Formula & Symmetry & Method & Result \\
\hline
LaIrPdGe$_2$ & P4/nmm, no. 129 & DFT-r2SCAN & bulk resistivity times mean free path along the axis where the product is largest 47.4 ×10⁻¹⁶ Ω m² \\
PdSiS3 & C2/m & r2SCAN+rVV10 & m$_e$*[010] 0.40 m_0; electron effective mass in a direction tilted 4 degrees from the perpendicular to the ab plane 0.54 m_0; m$_e$* at 4° from a 4.4 m_0 \\
Tl$_3$Cr$_2$O$_8$ & R-3m, no. 166 & r2SCAN+rVV10 & electron effective mass 7.40 m_0 \\
La$_5$Ge$_3$ & P6$_3$/mcm, no. 193 & DFT-r2SCAN & V$_{zz}$ at the Ge nucleus 7.39 ×10²¹ V/m²; germanium electric field gradient (EFG) asymmetry parameter 0.23; Ge quadrupolar coupling constant C$_Q$ (absolute value) 35.0 MHz; Ge NQR frequency ν$_{NQR}$ (highest line) 5.81 MHz \\
Ba4MnTa3O12 & Im-3m & r2SCAN+U & electronic density of states N(E$_F$) with SO coupling 0.18 per eV per atom \\
V$_6$NiAu & Pm-3, no. 200 & DFT-r2SCAN & imaginary dielectric function ε$_2$ (interband only) at 0.5 eV 98; imaginary dielectric function ε$_2$ (interband only) at 0.75 eV 69; imaginary dielectric function ε$_2$ (interband only) at 1 eV 54; imaginary dielectric function ε$_2$ (interband only) at 1.25 eV 51; imaginary dielectric function ε$_2$ (interband only) at 1.5 eV 47; imaginary dielectric function ε$_2$ (interband only) at 2 eV 34 \\
Au$_2$PdIn & F-43m, no. 216 & DFT-r2SCAN & CIE 1976 lightness 78; a* value 9; b* (CIELAB color) 22; CIELAB chroma C* 23 \\
C$_{10}$H$_8$N$_{14}$O$_{10}$ & P-1, no. 2 & r2SCAN+rVV10 shifted to the HSE06 gap & long-wavelength refractive index 1.84; ion-clamped dielectric constant 3.39; real refractive index (589 nm) 1.92; optical birefringence (λ → ∞) 0.328; optical anisotropy Δn (589 nm) 0.383; reciprocal dispersive power 12 \\
KAgCoBr4 & I-4 & r2SCAN+U+rVV10 shifted to the HSE06 gap & ordinary refractive index at 589 nm 1.87; refractive index at 589 nm for light polarized along c 1.76 \\
TiSnS$_2$ & R-3m, no. 166 & DFT-r2SCAN & V$_{zz}$ at the Ti nucleus -2.77 ×10²¹ V/m²; titanium electric field gradient (EFG) asymmetry parameter 0.00; Ti quadrupolar coupling constant C$_Q$ (absolute value) 16.5 MHz; Ti NQR frequency ν$_{NQR}$ (highest line) 3.55 MHz; V$_{zz}$ at the Sn nucleus 15.5 ×10²¹ V/m²; tin electric field gradient (EFG) asymmetry parameter 0.00 \\
AgAlTeSe & Cc, no. 9 & r2SCAN + SOC & spin-orbit-induced spin splitting in the valence band 21 meV; valence-band spin-splitting coefficient α 0.39 eV Å; spin splitting Δ$_{CB}$ 0.00 meV; SOC-induced spin-splitting parameter α (conduction band) 0.14 eV Å \\
Sc$_6$AlSb$_2$ & P-62m, no. 189 & DFT-r2SCAN & electronic density of states N(E$_F$) with SO coupling 0.65 per eV per atom \\